Relaxed structures from a DFT study of Br on Te's site next to a vacancy of Cd in CdTe (F-43m)

They can include metastable forms, forms that only their symmetry keeps from distorting, and reference structures, such as a clean host or a free molecule. Many lattices were held, and may come from another functional. Learned potentials proposed many of the starting structures, and made any amorphous part.

A supercell with the defect (1 Br, 107 Cd and 107 Te atoms, charge -1), relaxed in r2SCAN:
215
Lattice="0 0 19.6721 0 19.6724 0 -19.6724 0 0" pbc="T T T"
Cd -13.115 0.004 0.005
Cd -16.422 3.259 0.019
Cd -9.813 3.28 -0.001
Cd -0.021 6.53 0.019
Cd -13.114 6.553 0.003
Cd -16.397 9.837 0.003
Cd -9.826 9.839 0.003
Cd -3.275 9.836 0.005
Cd -13.112 13.125 0.003
Cd 0.001 13.137 -0.001
Cd -6.531 13.154 0.025
Cd -9.798 16.42 0.024
Cd -6.423 0.136 0.064
Cd -3.365 3.178 0.1
Cd -3.142 16.526 0.061
Cd -0.101 19.587 0.099
Te -18.068 1.639 1.639
Te -11.463 1.638 1.64
Te -14.757 4.914 1.636
Te -8.176 4.905 1.647
Te -1.639 4.884 1.639
Te -18.037 8.195 1.636
Te -11.467 8.194 1.641
Te -4.91 8.189 1.638
Te -14.756 11.483 1.641
Te -8.184 11.487 1.638
Te -1.641 11.489 1.641
Te -18.045 14.774 1.646
Te -11.465 14.767 1.637
Te -4.873 14.808 1.637
Te -14.762 18.041 1.638
Te -8.144 18.079 1.637
Te -4.734 1.461 1.818
Te -1.816 18.214 1.813
Cd -6.423 3.216 3.142
Cd -0.063 16.527 3.141
Cd -6.618 16.335 3.234
Cd -16.434 0.009 3.27
Cd -13.115 3.273 3.274
Cd -16.415 6.537 3.279
Cd -9.818 6.543 3.273
Cd -3.271 6.519 3.27
Cd -13.122 9.829 3.272
Cd -6.552 9.825 3.267
Cd -0.006 9.837 3.274
Cd -16.408 13.132 3.272
Cd -9.844 13.108 3.272
Cd -3.286 13.13 3.284
Cd -13.127 16.4 3.267
Cd -9.822 19.666 3.284
Cd -0.1 3.18 3.364
Te -1.816 1.466 4.738
Te -14.762 1.641 4.91
Te -8.145 1.643 4.871
Te -18.057 4.894 4.899
Te -11.462 4.906 4.916
Te -4.91 4.892 4.91
Te -14.762 8.189 4.913
Te -8.19 8.193 4.917
Te -1.638 8.189 4.91
Te -18.045 11.489 4.916
Te -11.48 11.471 4.917
Te -4.914 11.469 4.914
Te -8.208 14.743 4.938
Te -14.759 14.761 4.917
Te -1.637 14.807 4.871
Te -18.06 18.042 4.91
Te -11.483 18.038 4.913
Br -5.102 17.849 5.102
Cd -0.063 0.138 6.424
Cd -3.143 3.219 6.426
Cd -16.41 3.284 6.548
Cd -9.798 3.255 6.53
Cd -19.668 6.542 6.548
Cd -13.111 6.549 6.546
Cd -6.531 6.535 6.53
Cd -16.403 9.84 6.546
Cd -9.835 9.827 6.55
Cd -13.125 13.117 6.549
Cd -0.026 13.153 6.53
Cd -16.418 16.421 6.53
Cd -13.127 0.011 6.551
Cd -6.62 0.046 6.616
Cd -3.268 9.825 6.551
Cd -6.555 13.09 6.554
Cd -3.233 16.334 6.617
Cd -9.862 16.397 6.554
Te -4.873 1.642 8.144
Te -1.637 18.079 8.144
Te -18.045 1.632 8.178
Te -11.464 1.641 8.184
Te -14.754 4.916 8.191
Te -8.185 4.911 8.185
Te -1.646 4.907 8.178
Te -18.035 8.197 8.191
Te -11.474 8.191 8.195
Te -4.917 8.193 8.19
Te -14.76 11.477 8.195
Te -8.201 11.468 8.201
Te -1.637 11.487 8.184
Te -4.938 14.743 8.208
Te -18.041 14.766 8.184
Te -11.484 14.75 8.201
Te -14.759 18.034 8.19
Te -8.208 18.013 8.208
Cd -16.408 0.006 9.819
Cd -9.844 0.006 9.843
Cd -13.112 3.276 9.826
Cd -6.531 3.254 9.798
Cd 0.001 3.28 9.814
Cd -9.827 6.545 9.826
Cd -3.274 6.544 9.82
Cd -16.396 6.555 9.83
Cd -13.117 9.835 9.83
Cd -6.551 9.827 9.834
Cd -0.003 9.84 9.825
Cd -16.408 13.125 9.825
Cd -9.839 13.113 9.837
Cd -3.273 13.108 9.842
Cd -13.126 16.401 9.834
Cd -0.026 16.421 9.797
Cd -3.286 19.667 9.821
Cd -6.555 16.397 9.861
Te -14.756 1.637 11.468
Te -8.184 1.641 11.464
Te -1.641 1.638 11.462
Te -18.035 4.916 11.471
Te -11.472 4.914 11.473
Te -4.917 4.906 11.462
Te -14.755 8.196 11.474
Te -8.195 8.191 11.475
Te -1.641 8.195 11.467
Te -18.036 11.479 11.472
Te -11.478 11.473 11.477
Te -4.917 11.471 11.48
Te -8.201 14.75 11.483
Te -14.76 14.756 11.474
Te -1.637 14.767 11.464
Te -18.045 18.034 11.462
Te -11.48 18.033 11.48
Te -4.913 18.037 11.483
Cd -13.123 0.006 13.122
Cd -6.552 0.011 13.126
Cd -0.006 0.004 13.114
Cd -16.398 3.276 13.114
Cd -9.827 3.276 13.112
Cd -3.275 3.273 13.114
Cd -6.547 6.549 13.111
Cd -13.114 6.555 13.113
Cd -0.004 6.554 13.114
Cd -16.397 9.838 13.113
Cd -9.831 9.835 13.116
Cd -3.273 9.829 13.122
Cd -13.117 13.12 13.116
Cd -6.551 13.117 13.124
Cd -0.003 13.125 13.111
Cd -16.403 16.404 13.11
Cd -9.835 16.401 13.124
Cd -3.268 16.399 13.126
Te -18.037 1.642 14.756
Te -11.467 1.637 14.757
Te -4.91 1.64 14.762
Te -14.753 4.917 14.753
Te -8.19 4.915 14.755
Te -1.636 4.914 14.756
Te -18.033 8.198 14.753
Te -11.474 8.196 14.755
Te -4.913 8.188 14.762
Te -14.755 11.477 14.755
Te -8.195 11.476 14.76
Te -1.641 11.483 14.756
Te -18.035 14.76 14.754
Te -11.474 14.756 14.76
Te -4.917 14.76 14.758
Te -14.762 18.038 14.762
Te -8.19 18.033 14.758
Te -1.637 18.04 14.762
Cd -16.415 -0.001 16.413
Cd -9.819 0.006 16.408
Cd -3.27 0.008 16.432
Cd -13.114 3.275 16.397
Cd -6.548 3.283 16.41
Cd -0.02 3.259 16.42
Cd -3.28 6.537 16.414
Cd -16.399 6.552 16.398
Cd -9.83 6.555 16.395
Cd -13.114 9.838 16.396
Cd -6.547 9.84 16.402
Cd -0.003 9.837 16.397
Cd -16.396 13.121 16.395
Cd -9.827 13.124 16.406
Cd -3.273 13.131 16.407
Cd -19.668 16.403 16.409
Cd -13.111 16.404 16.402
Cd -6.531 16.42 16.416
Te -14.757 1.642 18.036
Te -8.176 1.631 18.046
Te -18.034 4.917 18.034
Te -11.471 4.915 18.035
Te -14.753 8.197 18.034
Te -8.19 8.196 18.035
Te -1.636 8.195 18.037
Te -18.035 11.479 18.035
Te -11.472 11.478 18.037
Te -4.917 11.489 18.045
Te -14.754 14.76 18.035
Te -8.185 14.765 18.04
Te -1.646 14.772 18.044
Te -11.462 18.034 18.045
Te -1.639 1.639 18.067
Te -4.898 4.892 18.058
Te -4.91 18.04 18.059
Te -18.058 18.052 18.057
Cd -6.548 6.541 19.667
Cd -16.41 16.403 19.667
